Calculated properties

Calculations on FeCu5Pt2 [I4/mmm] with r2SCAN+rVV10 (remark: not the ground state) yield a calculated band gap of 0.00 eV. With PBEsol on HSE06 bands with spin–orbit coupling, we obtain for CsKLi2Te2 [P4mm] an isotropically averaged electron mobility μ_e at 300 K of 82.73 cm2/V·s, a 300 K electron mobility parallel to the basal plane of 86.51 cm2/V·s and a μ_n (∥ c, T = 300 K) of 75.18 cm2/V·s. Calculations on Y2Zn3Al [Cm] with SG4 yield a calculated band gap of 0.00 eV. Calculations on SrGaSi [I4_1md] with PET-MAD-S 1.6 (machine-learned potential) yield a G_VRH of 36.36 GPa, an aggregate Young's modulus Y (VRH) of 88.85 GPa, a stiffness matrix element C11 of 74.01 GPa, a stiffness matrix element C12 of 43.63 GPa, a stiffness matrix element C13 of 24.38 GPa and a stiffness matrix element C33 of 159.2 GPa.